Computed values

[r2SCAN+rVV10] TlSbO₃ (P6₃22): exfoliation energy = 17.2 meV/Å², exfoliation energy = 42 meV/atom, layer ionisation energy = 5.97 eV
[r2SCAN+rVV10] InCrS3 (Cmc21): exfoliation energy = 21.6 meV/Å², exfoliation energy = 50 meV/atom, layer step in vacuum level = 0.02 eV, layer thickness between outermost nuclei = 6.49 Å
[r2SCAN+rVV10] Bi₂Te₂S (R3m): exfoliation energy = 20.9 meV/Å², exfoliation energy = 66 meV/atom, layer step in vacuum level = 0.85 eV, layer thickness between outermost nuclei = 7.28 Å
[r2SCAN+rVV10] WTa₂Se₆ (C2/m): exfoliation energy = 23.0 meV/Å², exfoliation energy = 78 meV/atom, exfoliation energy from a better stacking = 24.0 meV/Å², layer work function = 5.28 eV, layer thickness between outermost nuclei = 3.58 Å